Calculated properties

| Compound | Symmetry | Theory | Remark | Result | observed |
|---|---|---|---|---|---|
| YZr₂N₃ | P3̄m1, trigonal | PET-OMat-S (machine-learned potential) | - | c44 154.5 GPa; Poisson's ratio ν_H in the Hill approximation 0.221; longitudinal sound speed in the polycrystalline material 7.601 km s⁻¹; v_t (polycrystal) 4.547 km s⁻¹; Debye temperature from elastic constants 639.8 K | - |
| Hg4ZnS5 | R3m | Stillinger-Weber (force field) | - | c44 23.06 GPa; Poisson's ratio ν_H in the Hill approximation 0.347; longitudinal sound speed in the polycrystalline material 3.957 km s⁻¹; v_t (polycrystal) 1.917 km s⁻¹; Debye temperature from elastic constants 222.5 K | - |
| Ca₂CuGa | Fm3̄m, cubic | WC | - | c44 38.38 GPa; Poisson's ratio ν_H in the Hill approximation 0.267; longitudinal sound speed in the polycrystalline material 4.447 km s⁻¹; v_t (polycrystal) 2.506 km s⁻¹; Debye temperature from elastic constants 294.1 K | - |
| SrCa₃Cu₂ | P4mm, tetragonal | PET-MAD-S 1.6 (machine-learned potential) | - | c44 13.11 GPa; Poisson's ratio ν_H in the Hill approximation 0.246; longitudinal sound speed in the polycrystalline material 3.970 km s⁻¹; v_t (polycrystal) 2.304 km s⁻¹; Debye temperature from elastic constants 245.2 K | - |
| TiMnGa | I4mm | PET-OMat-S (machine-learned potential) | - | c44 80.87 GPa; Poisson's ratio ν_H in the Hill approximation 0.293; longitudinal sound speed in the polycrystalline material 5.985 km s⁻¹; v_t (polycrystal) 3.239 km s⁻¹; Debye temperature from elastic constants 448.3 K | - |
| SrIn₂P₂ | R3̄m, rhombohedral | PET-OMat-S+D3(BJ) (machine-learned potential) | - | c44 18.23 GPa; Poisson's ratio ν_H in the Hill approximation 0.292; longitudinal sound speed in the polycrystalline material 4.303 km s⁻¹; v_t (polycrystal) 2.332 km s⁻¹; Debye temperature from elastic constants 262.0 K | - |
| AgHg₂ScSe₄ | I4̄2m, tetragonal | SevenNet-l3i5 (machine-learned potential) | - | c44 14.04 GPa; Poisson's ratio ν_H in the Hill approximation 0.387; longitudinal sound speed in the polycrystalline material 2.950 km s⁻¹; v_t (polycrystal) 1.266 km s⁻¹; Debye temperature from elastic constants 137.5 K | - |
| Ca₃ZnAl₃Sn₂ | P6̄2m, hexagonal | SevenNet-0 (machine-learned potential) | - | c44 18.86 GPa; Poisson's ratio ν_H in the Hill approximation 0.332; longitudinal sound speed in the polycrystalline material 4.203 km s⁻¹; v_t (polycrystal) 2.108 km s⁻¹; Debye temperature from elastic constants 246.2 K | - |
| LaMgPd₂Zn | I4̄m2, tetragonal | PET-MAD-S 1.6 (machine-learned potential) | - | c44 23.48 GPa; Poisson's ratio ν_H in the Hill approximation 0.394; longitudinal sound speed in the polycrystalline material 3.827 km s⁻¹; v_t (polycrystal) 1.603 km s⁻¹; Debye temperature from elastic constants 198.5 K | - |
| GaAl6N4As3 | R3m | SevenNet-0 (machine-learned potential) | doubtful: it relaxed to a cell whose proportions differ from the given one's by over 8% | c44 16.86 GPa; Poisson's ratio ν_H in the Hill approximation 0.375; Vickers hardness H_V from an empirical formula 3.876 GPa; longitudinal sound speed in the polycrystalline material 5.551 km s⁻¹; v_t (polycrystal) 2.482 km s⁻¹; Debye temperature from elastic constants 341.2 K | - |
| BeCd₃SeTe₃ | P3m1, trigonal | PET-OMAD-S+D3(BJ) (machine-learned potential) | - | c44 13.47 GPa; Poisson's ratio ν_H in the Hill approximation 0.356; longitudinal sound speed in the polycrystalline material 3.471 km s⁻¹; v_t (polycrystal) 1.640 km s⁻¹; Debye temperature from elastic constants 179.9 K | - |
| HfZrN₂O | I4mm, tetragonal | SevenNet-0 (machine-learned potential) | - | c44 12.72 GPa; Poisson's ratio ν_H in the Hill approximation 0.403; longitudinal sound speed in the polycrystalline material 5.381 km s⁻¹; v_t (polycrystal) 2.173 km s⁻¹; Debye temperature from elastic constants 280.3 K | - |
| B2 ScPt | Pm-3m | PBEsol | - | c44 59.45 GPa; Poisson's ratio ν_H in the Hill approximation 0.368; longitudinal sound speed in the polycrystalline material 4.291 km s⁻¹; v_t (polycrystal) 1.964 km s⁻¹; Debye temperature from elastic constants 254.7 K | Debye temperature 227 K (CsCl type, calorimetric, extrapolated to 0 K) |
| Ru₃PtGeSi₃ | P4mm, tetragonal | PET-MAD-S 1.6 (machine-learned potential) | - | c44 59.97 GPa; Poisson's ratio ν_H in the Hill approximation 0.338; longitudinal sound speed in the polycrystalline material 5.391 km s⁻¹; v_t (polycrystal) 2.669 km s⁻¹; Debye temperature from elastic constants 377.5 K | - |
| MoCuNi₂ | I4/mmm, tetragonal | PET-OMat-S (machine-learned potential) | - | c44 109.7 GPa; Poisson's ratio ν_H in the Hill approximation 0.364; longitudinal sound speed in the polycrystalline material 5.488 km s⁻¹; v_t (polycrystal) 2.539 km s⁻¹; Debye temperature from elastic constants 370.4 K | - |
| YIrPO | P4/nmm | SevenNet-l3i5 (machine-learned potential) | - | c44 34.03 GPa; Poisson's ratio ν_H in the Hill approximation 0.309; longitudinal sound speed in the polycrystalline material 4.497 km s⁻¹; v_t (polycrystal) 2.365 km s⁻¹; Debye temperature from elastic constants 315.1 K | - |
| Ag₂CdZrTe₄ | I4̄2m, tetragonal | PET-OMat-S (machine-learned potential) | - | c44 8.71 GPa; Poisson's ratio ν_H in the Hill approximation 0.418; longitudinal sound speed in the polycrystalline material 2.891 km s⁻¹; v_t (polycrystal) 1.083 km s⁻¹; Debye temperature from elastic constants 112.2 K | - |
| Ti₂SiC | P4/mmm, tetragonal | SevenNet-l3i5 (machine-learned potential) | - | c44 30.41 GPa; Poisson's ratio ν_H in the Hill approximation 0.297; longitudinal sound speed in the polycrystalline material 7.787 km s⁻¹; v_t (polycrystal) 4.187 km s⁻¹; Debye temperature from elastic constants 582.7 K | - |
| CaZr₂Pt₂ | I4/mmm, tetragonal | PET-OMAD-S (machine-learned potential) | - | c44 22.36 GPa; Poisson's ratio ν_H in the Hill approximation 0.367; longitudinal sound speed in the polycrystalline material 4.142 km s⁻¹; v_t (polycrystal) 1.901 km s⁻¹; Debye temperature from elastic constants 225.5 K | - |
| NbTiPd₂Cu₂Al₂ | P4̄m2, tetragonal | PET-MAD-S 1.6 (machine-learned potential) | - | c44 74.45 GPa; Poisson's ratio ν_H in the Hill approximation 0.373; longitudinal sound speed in the polycrystalline material 5.305 km s⁻¹; v_t (polycrystal) 2.385 km s⁻¹; Debye temperature from elastic constants 328.4 K | - |
| HfIr2Ga | I4/mmm | PET-OMat-S (machine-learned potential) | - | c44 88.83 GPa; Poisson's ratio ν_H in the Hill approximation 0.333; longitudinal sound speed in the polycrystalline material 4.396 km s⁻¹; v_t (polycrystal) 2.199 km s⁻¹; Debye temperature from elastic constants 292.3 K | - |
| Y₂PtAg | Fm3̄m, cubic | PBEsol | - | c44 36.73 GPa; Poisson's ratio ν_H in the Hill approximation 0.347; longitudinal sound speed in the polycrystalline material 3.941 km s⁻¹; v_t (polycrystal) 1.906 km s⁻¹; Debye temperature from elastic constants 229.3 K | - |
| YRu₂Sb₂ | I4/mmm, tetragonal | PET-OMat-S (machine-learned potential) | - | c44 20.73 GPa; Poisson's ratio ν_H in the Hill approximation 0.377; longitudinal sound speed in the polycrystalline material 4.301 km s⁻¹; v_t (polycrystal) 1.909 km s⁻¹; Debye temperature from elastic constants 231.4 K | - |
| lonsdaleite Si | - | r²SCAN | - | c44 54.08 GPa; Poisson's ratio ν_H in the Hill approximation 0.215; longitudinal sound speed in the polycrystalline material 9.023 km s⁻¹; v_t (polycrystal) 5.435 km s⁻¹; Debye temperature from elastic constants 658.0 K | Si (Fd-3m): Poisson's ratio 0.23 (substrate), longitudinal speed of sound 8430 m/s, or 8.43 km/s, transverse speed of sound 5.84 km/s; Si (phase not stated): Debye temperature 645 K (low temperature limit) |
| Ca3AuAl3Si2 | P-62m | MACE-MPA-0 (machine-learned potential) | - | c44 56.59 GPa; Poisson's ratio ν_H in the Hill approximation 0.245; longitudinal sound speed in the polycrystalline material 5.702 km s⁻¹; v_t (polycrystal) 3.315 km s⁻¹; Debye temperature from elastic constants 401.7 K | - |
| BaLaGa₂Ge₂ | P3̄m1, trigonal | PET-OMat-S (machine-learned potential) | - | c44 44.70 GPa; Poisson's ratio ν_H in the Hill approximation 0.203; longitudinal sound speed in the polycrystalline material 4.120 km s⁻¹; v_t (polycrystal) 2.515 km s⁻¹; Debye temperature from elastic constants 278.7 K | - |
| LaTa₂Ge₂ | I4/mmm, tetragonal | MACE-MPA-0 (machine-learned potential) | - | c44 81.87 GPa; Poisson's ratio ν_H in the Hill approximation 0.331 | - |
| CoNiSn₄ | P4/mmm, tetragonal | SevenNet-0 (machine-learned potential) | - | c44 16.59 GPa; Poisson's ratio ν_H in the Hill approximation 0.388; longitudinal sound speed in the polycrystalline material 3.772 km s⁻¹; v_t (polycrystal) 1.611 km s⁻¹; Debye temperature from elastic constants 198.2 K | - |
| Ti₂VIr₂CuGa₂ | P4̄m2, tetragonal | MACE-MPA-0 (machine-learned potential) | - | c44 101.8 GPa; Poisson's ratio ν_H in the Hill approximation 0.330; longitudinal sound speed in the polycrystalline material 5.178 km s⁻¹; v_t (polycrystal) 2.608 km s⁻¹; Debye temperature from elastic constants 358.5 K | - |
| Mg₄ZnS₄Te | I4̄, tetragonal | PBEsol | - | c44 26.81 GPa; highest zone-center phonon frequency of the computed cell 341.8 1/cm; excess enthalpy over a mechanical mixture of I4̄ Zn₅S₄Te and I4̄ Mg₅S₄Te 18.00 meV/atom; Poisson's ratio ν_H in the Hill approximation 0.352; longitudinal sound speed in the polycrystalline material 5.212 km s⁻¹; v_t (polycrystal) 2.492 km s⁻¹ | - |
| CaPtSn₂Si | I4mm, tetragonal | PET-OMat-S (machine-learned potential) | - | c44 20.34 GPa; Poisson's ratio ν_H in the Hill approximation 0.395; longitudinal sound speed in the polycrystalline material 3.589 km s⁻¹; v_t (polycrystal) 1.495 km s⁻¹; Debye temperature from elastic constants 176.6 K | - |
| NaGaGeO₄ | I4̄, tetragonal | MACE-MPA-0 (machine-learned potential) | - | c44 32.64 GPa; Poisson's ratio ν_H in the Hill approximation 0.278; longitudinal sound speed in the polycrystalline material 4.728 km s⁻¹; v_t (polycrystal) 2.623 km s⁻¹; Debye temperature from elastic constants 351.9 K | - |